Calculated properties

compound	symmetry	case	method	maximum first-shell bond length around ruthenium [Å]	lattice strain perpendicular to the (001) planes [%]
RuIr5	Cmmm	+3% biaxial strain in the (001) plane	DFT (r2SCAN)	2.768	-2.279